DFT results

| Compound | Case | Theory | Remark | Reaction threshold energy from thermochemistry at 0 K [eV] |
|---|---|---|---|---|
| dissociative ionization of gaseous Sn(NH2) by electron impact yielding Sn⁺ + NH2 + 2 e⁻ | - | r2SCAN-D4//ωB97X-D3(BJ) | not checked against measurements | 10.22 |
| electron-attachment-induced fragmentation of vapor-phase POI into PI⁻ and neutral O | - | r2SCAN-D4//ωB97X-D3(BJ) | not checked against measurements | 4.88 |
| the gas-phase ion-pair formation e⁻ + SiMe3(nPr) → SiMe3⁺ + nPr⁻ + e⁻ | - | B2GP-PLYP-D3(BJ)//ωB97X-D3(BJ) | not checked against measurements | 10.01 |
| the gas-phase dissociative ionization e⁻ + SnMe3(NHMe) → SnMe2(NHMe) + CH3⁺ + 2 e⁻ | - | PBE0-D3(BJ)//ωB97X-D3(BJ) | not checked against measurements | 12.71 |
| gas-phase ion-pair formation e⁻ + SiH3CH2SiH2Me → SiH2Me⁻ + CH2SiH3⁺ (rearranged) + e⁻ | parent molecule: 1,3-disilabutane | B2GP-PLYP-D3(BJ)//ωB97X-D3(BJ) | not checked against measurements | 9.66 |
| IrI3⁺ + I + 2e⁻ channel in electron ionization of gaseous IrI4 | - | PBE0-D3(BJ)//ωB97X-D3(BJ) | not checked against measurements; includes a large, rough spin-orbit shift; a ground state's spin is unsure | 10.03 |
| e + HfF4(CO) → CO + HfF4+ + 2e (dissociative ionization, gas phase) | - | B2GP-PLYP-D3(BJ)//ωB97X-D3(BJ) | not checked against measurements | 14.60 |
| ionizing electron–LaCl3(PH3) collision producing LaCl3 + PH3⁺ + 2e in the gas phase | - | CCSD(T)//ωB97X-D3(BJ) | not checked against measurements | 10.47 |
| gas-phase dissociative electron attachment e⁻ + MoCp2H → MoCp2⁻ + H | - | ωB97M-V//ωB97X-D3(BJ) | not checked against measurements | 2.16 |
| the gas-phase dissociative electron attachment e⁻ + Rh(CO)3(NO) → Rh(CO)3⁻ + NO | - | ωB97M-V//ωB97X-D3(BJ) | not checked against measurements | -1.02 |
| SiFI⁺ + H + 2e⁻ channel in electron ionization of gaseous SiHFI | - | ωB97M-V//ωB97X-D3(BJ) | not checked against measurements | 11.27 |
| polar dissociation of an isolated Ni(CO)2(N2) molecule to Ni(CO)(N2)⁻ and CO⁺ by electron impact | - | r2SCAN-D4//ωB97X-D3(BJ) | not checked against measurements; the double hybrid and the other functionals disagree | 14.76 |
| gas-phase dissociative ionization e⁻ + SnCl3(NMe2) → SnCl3⁺ + NMe2 + 2 e⁻ | - | B2GP-PLYP-D3(BJ)//ωB97X-D3(BJ) | not checked against measurements | 11.21 |
| appearance of F⁺ from gaseous GeFI2 under electron impact (co-products: GeI2 + 2 e⁻) | - | PBE0-D3(BJ)//ωB97X-D3(BJ) | not checked against measurements | 20.83 |
| the gas-phase dissociative ionization e⁻ + ZnCl2(thf) → ZnCl2 + THF⁺ + 2 e⁻ | thf: tetrahydrofuran | PBE0-D3(BJ)//ωB97X-D3(BJ) | not checked against measurements | 9.82 |
| the gas-phase dissociative ionization e⁻ + GaMeEt → GaMe⁺ + C2H5 + 2 e⁻ | - | ωB97M-V//ωB97X-D3(BJ) | not checked against measurements | 8.97 |
| gas-phase dissociative ionization e⁻ + BMe2Br → BMe2⁺ + Br + 2 e⁻ | - | CCSD(T)//ωB97X-D3(BJ) | not checked against measurements | 10.60 |
| O⁻ + WBr4⁺ ion-pair channel of gas-phase WOBr4 under electron impact | - | PBE0-D3(BJ)//ωB97X-D3(BJ) | not checked against measurements | 12.17 |
| gas-phase dissociative ionization e⁻ + NbEtCl4 → NbCl4 + C2H5⁺ + 2 e⁻ | - | PBE0-D3(BJ)//ωB97X-D3(BJ) | not checked against measurements | 9.67 |
| electron-attachment-induced fragmentation of vapor-phase CH3CHF2 into CH3CHF⁻ and neutral F | parent molecule: 1,1-difluoroethane | PBE0-D3(BJ)//ωB97X-D3(BJ) | not checked against measurements | 5.15 |
| gas-phase ion-pair formation e⁻ + AlMe3(OH2) → AlMe3⁻ + H2O⁺ + e⁻ | - | CCSD(T)//ωB97X-D3(BJ) | not checked against measurements | 13.24 |
| gas-phase dissociative electron attachment e⁻ + Ga(C5Me5) → Ga + C5Me5⁻ | - | PBE0-D3(BJ)//ωB97X-D3(BJ) | not checked against measurements | 2.10 |
| gas-phase dissociative electron attachment e⁻ + 1,3-C4H6 → C2H3⁻ + C2H3 | parent molecule: 1,3-butadiene | r2SCAN-D4//ωB97X-D3(BJ) | not checked against measurements | 4.16 |
| gas-phase ion-pair formation e⁻ + PH(iPr) → PH⁻ + iPr⁺ + e⁻ | - | CCSD(T)//ωB97X-D3(BJ) | not checked against measurements | 9.09 |